Simulation summary

Rh [Fm-3m, No. 225], non-close-packed step running along [11-2] on the (111) surface, no reconstruction, monolayer-high by r2SCAN+rVV10 on rescaled PBEsol geometries (remark: this method missed its lab check; run without spin, though a magnetic state lies lower) -> ratio of step energies (this one's per length to that of the B step (close-packed, with a triangular microfacet)) 1.20, step formation energy per length (extrapolated to an isolated step from terraces 5.3 to 13.3 Å wide) 224.8 meV/Å
Al3Sc, non-close-packed step running along [11-2] on the (111) surface, L12 structure, unreconstructed, one layer high by LDA on rescaled PBEsol geometries (remark: the same calculation in r2SCAN+rVV10 missed its lab check) -> ratio of step energies (this one's per length to that of the A step (close-packed, with a square microfacet)) 1.38
Al [Fm-3m, No. 225], non-close-packed step running along [11-2] on the (111) surface, no reconstruction, monolayer-high by PBEsol (remark: the same calculation in r2SCAN+rVV10 missed its lab check; not converged with the slab's thickness or the k-mesh) -> ratio of step energies (this one's per length to that of the A step (close-packed, with a square microfacet)) 1.07
NiAl [Pm-3m, No. 221], surface step with line direction [1-10] on the (110) plane, no reconstruction, monolayer-high by PBEsol (remark: the same calculation in r2SCAN+rVV10 missed its lab check) -> ratio of step energies (this one's per length to that of the step along [001]) 1.14, step formation energy per length (extrapolated to an isolated step from terraces 5.7 to 14.3 Å wide) 112.9 meV/Å
Ir [Fm-3m], A step (close-packed, with a square microfacet) on the (111) surface, unreconstructed, one layer high by LDA on rescaled PBEsol geometries (remark: the same calculation in r2SCAN+rVV10 missed its lab check) -> ratio of step energies (this one's per length to that of the B step (close-packed, with a triangular microfacet)) 1.11, step formation energy per length (extrapolated to an isolated step from terraces 6.3 to 13.3 Å wide) 272.9 meV/Å
Cu [Fm-3m], A step (close-packed, with a square microfacet) on the (111) surface, unreconstructed, one layer high by LDA on rescaled PBEsol geometries (remark: the same calculation in r2SCAN+rVV10 missed its lab check; not resolved from 1) -> ratio of step energies (this one's per length to that of the B step (close-packed, with a triangular microfacet)) 1.05
Mo [Im-3m, No. 229], surface step with line direction [001] on the (110) plane, no reconstruction, monolayer-high by r2SCAN+rVV10 on rescaled PBEsol geometries (remark: this method missed its lab check) -> ratio of step energies (this one's per length to that of the step along [1-11]) 1.30, step formation energy per length (extrapolated to an isolated step from terraces 4.4 to 13.3 Å wide) 234.9 meV/Å
Ru [P6_3/mmc, No. 194], non-close-packed step running along [1-100] on the (0001) surface, no reconstruction, monolayer-high by LDA on rescaled PBEsol geometries (remark: the same calculation in r2SCAN+rVV10 missed its lab check; not converged with the slab's thickness or the k-mesh) -> ratio of step energies (this one's per length to that of the close-packed steps (A and B in turn)) 1.14
W [Im-3m, No. 229], surface step with line direction [1-10] on the (110) plane, no reconstruction, monolayer-high by PBEsol (remark: the same calculation in r2SCAN+rVV10 missed its lab check) -> ratio of step energies (this one's per length to that of the step along [1-11]) 1.14, step formation energy per length (extrapolated to an isolated step from terraces 4.7 to 14.2 Å wide) 236.4 meV/Å
Ta [Im-3m, No. 229], surface step with line direction [1-11] on the (110) plane, no reconstruction, monolayer-high by LDA on rescaled PBEsol geometries (remark: the same calculation in r2SCAN+rVV10 missed its lab check) -> ratio of step energies (this one's per length to that of the step along [001]) 1.20, step formation energy per length (extrapolated to an isolated step from terraces 6.7 to 14.7 Å wide) 181.0 meV/Å